DFT results

Calculations on a silicon(111) slab (Fd-3m, No. 227) (28.3 Å thick slab, cleaved between atomic layers 2.36 Å apart, reconstructed in a 3.85 × 6.66 Å surface cell, Si atom 1.24 Å below the topmost atom) with DFT (r2SCAN) yield a partial charge from Bader analysis of 0.05 e and a nearest-neighbor Si-Si distance of 2.311 Å.
Calculations on a titanium nitride(111) slab (Fm-3m, No. 225) (17.1 Å thick slab, stepped cut, 5.98 × 5.98 Å surface cell, γ = 60°, N atom 0.90 Å below the topmost atom on one of the two faces) with DFT (r2SCAN) (remark: r2SCAN probably overstates the clean faces' magnetism) yield a partial charge from Bader analysis of -1.60 e and a nearest N–Ti separation of 1.862 Å.
Calculations on a nickel monoaluminide(111) slab (Pm-3m, No. 221) (16.5 Å thick slab, stepped cleavage, 4.05 × 7.01 Å surface cell, Ni atom 1.33 Å below the topmost atom) with DFT (r2SCAN) yield a partial charge from Bader analysis of -1.53 e and a nearest Ni–Al separation of 2.471 Å.
With DFT (r2SCAN), we obtain for an aluminum nitride(01-12) slab (P6_3mc, No. 186) (wurtzite structure, 18.3 Å slab, with a stepped cut in a cell of 6.21 × 7.96 Å at 67°, on one of the slab's two faces, for the outermost N atom) (remark: may depend on the slab's thickness) a partial charge from Bader analysis of -2.35 e and a nearest N–Al separation of 1.783 Å.
With DFT (r2SCAN), we obtain for a germanium telluride(11-20) slab (R3m, No. 160) (polar rhombohedral structure, 16.8 Å slab, with a stepped cut in a cell of 6.08 × 8.81 Å at 94°, for the Te atom 2.02 Å below the outermost atom) a partial charge from Bader analysis of -0.39 e and a nearest Te–Ge separation of 2.744 Å.
Calculations on a nickel monosilicide(100) slab (Pnma, No. 62) (MnP-type structure, axes b < a < c, 15.3 Å slab, cut between atomic planes 0.87 Å apart, with Ni outermost on one side and Si on the other, reconstructed in a cell of 5.56 × 6.69 Å, on the side cut with Ni outermost, for the outermost Si atom) with DFT (r2SCAN) (remark: r2SCAN probably overstates the clean faces' magnetism) yield a partial charge from Bader analysis of 0.28 e and a nearest Si–Ni separation of 2.257 Å.
With DFT (r2SCAN), we obtain for a magnesium oxide(211) slab (Fm-3m, No. 225) (15.4 Å thick slab, stepped cleavage, 5.93 × 7.27 Å surface cell, O atom 0.62 Å below the topmost atom) a partial charge from Bader analysis of -1.65 e and a nearest O–Mg separation of 1.893 Å.
With DFT (r2SCAN), we obtain for an iron monoaluminide(100) slab (Pm-3m, No. 221) (17.0 Å slab, cut between atomic planes 1.42 Å apart, with Fe outermost on one side and Al on the other, reconstructed in a cell of 2.84 × 5.68 Å, on the side cut with Al outermost, for the Fe atom 1.21 Å below the outermost atom) (remark: a lower, probably false magnetic state was set aside) a partial charge from Bader analysis of -2.48 e and a nearest Fe–Al separation of 2.345 Å.
With DFT (r2SCAN), we obtain for a molybdenum disilicide(100) slab (I4/mmm, No. 139) (C11b structure, 16.0 Å thick slab, stepped cleavage in a 3.20 × 15.63 Å surface cell, Si atom 1.44 Å below the topmost atom) a partial charge from Bader analysis of -0.01 e and a nearest-neighbor Si-Si distance of 2.496 Å.
With DFT (r2SCAN), we obtain for the (111) surface of RuAl (Pm-3m) (15.5 Å slab, with a stepped cut in a cell of 4.22 × 7.30 Å, for the Al atom 0.60 Å below the outermost atom) (remark: r2SCAN probably overstates the clean faces' magnetism) a partial charge from Bader analysis of 1.50 e, a nearest Al–Ru separation of 2.488 Å and an atomic moment μat of 0.02 μ_B.
With DFT (r2SCAN), we obtain for the (100) surface of C (Fd-3m) (19.6 Å slab, cut between atomic planes 0.89 Å apart, reconstructed in a cell of 2.52 × 5.03 Å, for the outermost C atom) a partial charge from Bader analysis of 0.02 e and a nearest-neighbor C-C distance of 1.374 Å.
With DFT (r2SCAN), we obtain for a zinc sulfide(111) slab (F-43m, No. 216) (18.7 Å thick slab, stepped cut, 7.63 × 7.63 Å surface cell, γ = 60°, Zn atom 1.71 Å below the topmost atom on one of the two faces) (remark: may depend on the slab's thickness) a partial charge from Bader analysis of 0.92 e and a nearest Zn–S separation of 2.265 Å.